Simulation summary

Mo(110), with half a layer of O in threefold hollows (2×1), C atom (in C6H14N; bonded to H, N and 2 C; C-N 1.50 Å, C-C 1.53 Å) of the adsorbed product of the step SiH3(NiPr2) → SiH3* + NiPr2*, coverage 0.89 per nm² | r2SCAN ΔSCF on r2SCAN+rVV10 geometries (remark: its lab check passed, but had no case like this; the product may have lower forms) | core-level C 1s binding energy (from the Fermi level, calibrated to one measured line) 285.08 eV
OH-terminated m-HfO2(-111) (terminal OH: 2.3 nm⁻², bridging OH: 2.3 nm⁻²), C atom (in C8H24N4Ta; bonded to 3 H and N; one of 8 alike) of the adsorbed product of the step O-H* + Ta(NMe2)5 → O-Ta(NMe2)4* + HNMe2, at a coverage of 0.76/nm² | PBEsol ΔSCF on r2SCAN+rVV10 geometries (remark: its lab check passed, but had no case like this; the product may have lower forms) | core-level C 1s binding energy (from the vacuum level of the adsorbate-free surface, calibrated to one measured line) 290.67 eV
OH-terminated m-ZrO2(-111) (4.5 bridging OH nm⁻²), C atom (bonded to 3 H and C; C-C 1.53 Å; one of 2 alike) of intact adsorbed GaEt3, at a coverage of 0.75/nm² | PBEsol ΔSCF on r2SCAN+rVV10 geometries (remark: its lab check passed, but had no case like this; a bond of the surface opens) | core-level C 1s binding energy (from the vacuum level of the adsorbate-free surface, calibrated to one measured line) 289.04 eV
Ru(0001), with a quarter layer of O in hcp hollows (2×2), C atom (bonded to 3 H and Hf) of intact adsorbed Hf(MeCp)2Me(OMe), coverage 0.57 per nm² | RPBE ΔSCF on r2SCAN+rVV10 geometries (remark: its lab check passed, but had no case like this; at best metastable, as a reacted form is lower) | core-level C 1s binding energy (from the Fermi level, calibrated to one measured line) 282.63 eV